formula & symmetry & case & theory & remark & result \\
\hline
Cd2HgZn2S5 & Cm & - & Stillinger-Weber (force field) & - & Voigt–Reuss–Hill shear modulus 31.11 GPa; VRH Young's modulus 81.48 GPa; highest Γ-point phonon frequency of the simulation cell 444.8 cm-1; Hg3Zn2S5–Cd3Zn2S5 mixing energy (Cm endmembers as reference) -0.227 meV atom⁻¹; ν (Hill average) 0.309; longitudinal sound velocity v_l (polycrystalline) 4.643 km s⁻¹ \\
Ca3W2N6 & I4/mmm & (101) surface, 7.6 Å film & DFT (LDA) & - & theoretical smallest direct gap 0.900 eV \\
SrPt3P & C2/m & Al_Pt center (12-fold site), on 1 of 18 sublattice sites & WC & doubtful: it includes the strain energy of another functional's geometry & substitutional energy -0.12 eV \\
Ba2TiMnSe6 & P-3m1 & - & SevenNet-0 (machine-learned potential) & not the ground state; without LO-TO splitting & maximum zone-center phonon frequency (no LO-TO splitting) 253 cm-1 \\